Simulation summary

## Ir(211) with adsorbed cyclo-C(C)CCHCHCH
rev-vdW-DF2 results
minimum adsorbate–surface C–Ir distance: 1.97 Å
max. C-C bond length (adsorbate): 1.47 Å
d(C–H) in the adsorbate: 1.09 Å